Simulation summary

When Ga substituting for Pd in palladium telluride PdTe2 in P-3m1 (1 in every 9 substituted) is calculated with AM05 (remark: doubtful: it includes the strain energy of another functional's geometry), the substitution energy E_sub is 0.74 eV.
When P substituting for N (5-fold site) in niobium nitride Nb4N5 in I4/m (1 in every 20 substituted) is calculated with DFT-r2SCAN, the substitution energy E_sub is 3.06 eV.
We ran DFT-PBEsol on Ti3Ir2CoInGaAl in Pm and found that its electronic density of states near the Fermi level (within about 0.4 eV) is 0.610 states/eV per atom, its spin polarisation of the electronic states near the Fermi level is 2.89 %, its max. atomic spin moment ms is 0.288 μB and its ΔH_mix relative to Ti3Ir2CoGa2Al (Amm2) and Ti3Ir2CoIn2Al (Amm2) is 0.301 meV atom⁻¹.
When a (010)-oriented film of Al2Cu intermetallic (approximately 8 Å thick, {110} in cubic notation, with nickel replacing the outermost copper) is calculated with DFT-HSE06, the workfunction is 4.00 eV.